In2Pt2AgLa (space group Cccm); r²SCAN+SOC; formation energy -0.57 eV per atom
CoAsTe (space group Pmn21); PBEsol+DMFT; maximum dynamically screened moment of a d shell in the paramagnetic state 0.081 Bohr magnetons; maximum short-time (τ = 0) d-shell moment 1.332 Bohr magnetons; quasiparticle mass enhancement 1/Z 1.202
Cu3Ag5 (space group P4/mmm); LDA (remark: doubtful: it includes the strain energy of another functional's geometry); formation energy 0.09 eV per atom
SnNbTi2 (space group P4/mmm); PBEsol; average volume per atom 17.6 A^3/atom
Hg2SeTe (space group R3m); HISS; average volume per atom 31.7 A^3/atom
InBa3O4F (space group I4/mcm); PBEsol; lowest zone-center optical phonon frequency (negative if imaginary) -48.13 cm^-1; mean electronic dielectric constant ε∞ 4.145; mean long-wavelength refractive index 2.036; linear birefringence (e-ray index minus o-ray index) 0.036
InWZr2 (space group P4/mmm); LDA; electronic density of states near the Fermi level (within about 0.2 eV) 0.589 states/eV per atom; mean Fermi velocity ⟨vF⟩ 4.136 10⁵ m/s
Hf2NbVN2 (space group Pm); rMS-RPBEl (remark: doubtful: it includes the strain energy of another functional's geometry); formation energy -0.97 eV per atom
Sc2SrS4 (space group I422); PBEsol; formation energy -1.79 eV per atom
Zn4SSe2Te (space group P-4m2); MN12-SX; calculated smallest direct gap 2.057 eV
Al6SbAsTe4 (space group C2/m); PBEsol; electronic density of states near the Fermi level (within about 0.4 eV) 0.278 states/eV per atom; Voigt–Reuss–Hill shear modulus 32.20 GPa; Hill Young's modulus EH 83.05 GPa; highest Γ-point phonon frequency of the simulation cell 292.4 cm^-1; ΔE_mix vs. Immm Al3SbTe2 and Immm Al3AsTe2 1.985 meV per atom; isotropic Poisson ratio (VRH) 0.289
In5P4Sb (space group I-4m2); LDA; average volume per atom 26.6 A^3/atom
Sr4SbAs (space group P4/mmm); PBEsol; average volume per atom 35.8 A^3/atom
rocksalt magnesium selenide, [111] axis strained uniaxially by -0.75%; LDA; energy difference ΔE with respect to the unstrained lattice 0.452 meV per atom; stress along the uniaxial loading direction (positive for tension) -0.843 GPa
Na2RbGd3S6 (space group C2/m); SevenNet-l3i5 (machine-learned potential); Voigt–Reuss–Hill shear modulus 22.27 GPa; Hill Young's modulus EH 56.88 GPa; isotropic Poisson ratio (VRH) 0.277; longitudinal sound velocity vl (polycrystalline) 4.096 km/s; vt (polycrystal) 2.275 km/s; Debye temperature ΘD from the average sound velocity 256.0 K
SnCuAsTe (space group R3m); PBEsol; formation energy -0.07 eV per atom
In3TiN4 (space group Pm); r²SCAN-L; average volume per atom 15.2 A^3/atom
CeY3Ag2 (space group P4/mmm); PBEsol+SOC (remark: doubtful: the average over energy may be far from the value at the Fermi level itself, and can even change the other way); electronic density of states near the Fermi level (within about 0.4 eV) 1.748 states/eV per atom
Cr6S (space group P-31m); PET-MAD-S 1.6 (machine-learned potential); lowest zone-center optical phonon frequency (negative if imaginary) 115.2 cm^-1
Ir3Rb2CsS6 (space group Cm); LDA; ΔE_mix vs. R3m CsIrS2 and R3m RbIrS2 3.820 meV per atom
Pb2GeSiO8 (space group C2/m); HSE06; calculated band gap 1.37 eV
Ag2LaSrSb2 (space group P-3m1); PET-MAD-S 1.6 (machine-learned potential); Voigt–Reuss–Hill shear modulus 26.52 GPa; Hill Young's modulus EH 67.18 GPa; elastic stiffness coefficient c11 99.73 GPa; elastic stiffness coefficient c12 42.06 GPa; elastic stiffness coefficient c13 30.35 GPa; elastic stiffness coefficient c33 53.18 GPa
NiZn2Ba (space group R3m); HSEsol; calculated band gap 0.00 eV
Co3ScB2 (space group P6/mmm); WC; electronic density of states near the Fermi level (within about 0.2 eV) 0.508 states/eV per atom
Mg3PBr3 (space group Pm-3m); LDA; calculated smallest direct gap 1.399 eV
In5CoLa (space group P4/mmm); PBEsol+SOC; electronic density of states near the Fermi level (within about 0.2 eV) 0.402 states/eV per atom
WTaB (space group Cmcm); PBEsol; longitudinal sound velocity vl (polycrystalline) 5.875 km/s; vt (polycrystal) 3.421 km/s; Debye temperature ΘD from the average sound velocity 484.8 K
MgSeO4 (magnesium selenate) (space group I-4); PBEsol (remark: without LO-TO splitting); highest Γ-point phonon frequency 885 cm^-1
B19 VPt (space group Pmma); PBEsol; bulk modulus 267 GPa
BaS2 (space group Immm), +1.2% biaxial strain in the (010) plane; PBEsol; lowest zone-center optical phonon frequency (negative if imaginary) 96.42 cm^-1
Ca4H6BrCl (space group C2/m), -0.75% biaxial strain in the (010) plane; PBEsol (remark: without LO-TO splitting); highest Γ-point phonon frequency 1133 cm^-1
Zr2InC (space group R3m); r²SCAN+SOC; electronic density of states near the Fermi level (within about 0.2 eV) 0.255 states/eV per atom; mean Fermi velocity ⟨vF⟩ 5.903 10⁵ m/s